Task: estimate the r2SCAN+rVV10 result for Sb2AgTe4 (P3m1).
Answer: D(E) averaged from about 0.2 eV below to about 0.2 eV above E_F 0.446 states/eV per atom

Q: What does r2SCAN give for SiSn (P6₃mc, #186)?
A: The V/N is 27.2 Å³ per atom.

Q: What does PBEsol+DMFT give for Fe6PtNi (Fm-3m) (+1.5% biaxial strain in the (110) plane)?
A: The largest long-lived d-shell local moment in the paramagnetic state is 1.830 Bohr magnetons, the maximum short-time (τ = 0) d-shell moment is 2.407 Bohr magnetons and the quasiparticle mass renormalisation is 4.166.

Q: What does PBEsol+DMFT give for C₂CrLa (Amm2, #38) (under 8 GPa)?
A: The largest long-lived d-shell local moment in the paramagnetic state is 0.864 Bohr magnetons, the maximum short-time (τ = 0) d-shell moment is 2.130 Bohr magnetons and the quasiparticle mass renormalisation is 1.768.